Y_Hf–V_O pair at the 180° (100) DW in polar o-phase HfO2 (Pca2_1), with the tetragonal pattern reversed and the polar layers in register, charge +1, defect at (0, 0, 0) and (0.25, -0.25, -0.25) of the non-polar parent's cell, 3-fold O site, one defect per 51 Å² of wall by r²SCAN+rVV10 (remark: the defect changes its form as the wall passes) -> shortest bond length of Y at its most favourable position at the domain wall 2.12 angstrom, net Bader charge of Y at its preferred position at the wall 2.23 e, shortest bond distance around Y in the more stable domain 2.11 angstrom, Bader atomic charge of Y in the domain where it is most stable 2.23 e
Y_Hf–V_O pair at the 180° (010) DW in polar o-phase Hf0.5Zr0.5O2 (Pca2_1), with the tetragonal pattern reversed and the polar layers in register, which is locally Pbca, cations ordered in planes that alternate along c, charge +1, defect at (0, 0, 0) and (-0.25, -0.25, -0.25) of the non-polar parent's cell, 3-fold O site, one defect per 53 Å² of wall by r²SCAN+rVV10 -> shortest bond length of Y at its most favourable position at the domain wall 2.23 angstrom, net Bader charge of Y at its preferred position at the wall 2.27 e, shortest bond distance around Y in the more stable domain 2.23 angstrom, Bader atomic charge of Y in the domain where it is most stable 2.27 e